Calculated properties

[DFT-PBEsol] SnIn2BaO6 in R3: ΔE_f = -1.88 eV per atom
[DFT-HSE06] CdCu2SiSTe2Se in Cm, +3.6% shear strain between [100] and [010]: calculated direct band gap = 1.258 eV, E_strain = 1.595 meV atom⁻¹, τ = 0.579 GPa